With PBEsol0+SOC, we obtain for fergusonite LuNbO4 in C2/c (+2% biaxial strain in the (001) plane, other dimensions held) a computed minimum direct band gap of 6.136 eV, a strain-induced change in total energy of 9.920 meV per atom and an average in-plane stress (σxx + σyy)/2 (tensile > 0) of 6.518 GPa.
Calculations on orthorhombic ordered CsCuClI0.5Br0.5 in Amm2, #38 (+4.5% [001] uniaxial strain) with DD-RSH-CAM yield a computed minimum direct band gap of 5.173 eV.